DFT results

monoclinic Mg2NiAs2O8 (P21/c, no. 14) was studied in r2SCAN, where its maximum local spin moment equals 1.720 μB.

D03 triiron aluminide was studied in PBEsol, where its density of states N(E) averaged over approximately EF ± 0.2 eV equals 0.860 states/eV per atom, its average Fermi velocity equals 2.482 10⁵ m/s, its spin polarization around the Fermi energy equals -37.17 % and its maximum local spin moment equals 2.307 μB. Experimentally, it has an ordered moment of 2.16 μB (DO3, for Fe, 298 K, Fe_II site (8 Fe neighbours), spin moment, neutron diffraction).

hexagonal TiSiC2 (P63mc, no. 186) was studied in PET-MAD-S 1.6 (machine-learned potential), where its wavenumber of the lowest-lying optical phonon at the Brillouin zone centre (negative if imaginary) equals 122.4 cm-1.

Within r2SCAN, HfWCSi (R3m) is found to have a mean atomic volume of 14.2 Å3/atom.